Simulation summary

Within PBEsol ΔSCF on r²SCAN+rVV10 geometries, a surface Hf atom (bonded to 6 O, and to N of the adsorbate; 1.5 Å below the adsorbate-free surface's top heavy atom; one of 2 alike) beside intact adsorbed Al(NMe2)3 on hydroxylated m-HfO2(-111) with terminal and bridging OH coverages of 2.3 and 2.3 nm⁻² (θ = 0.76 nm⁻²) (remark: its lab check passed, but had no case like this; less sure, as electrons probably drifted into a level that the hole pulls down; less sure for a transition metal in a compound) is found to have a core-level Hf 4f7/2 binding-energy shift (relative to the substrate's own line) of 0.03 eV.
Within LAK on r²SCAN geometries, ZnO (P63mc) with La on 1.39% of the Zn sites (5.9×10²⁰ cm⁻³) (periodic array of neutral dopants, at the undoped r2SCAN lattice, no spin-orbit coupling) (remark: the same calculation in HSE06 missed its lab check) is found to have an optical effective mass along c (undoped host with as many electrons in rigid bands) of 0.389 m_e and an optical effective mass perpendicular to c (undoped host with as many electrons in rigid bands) of 0.403 m_e.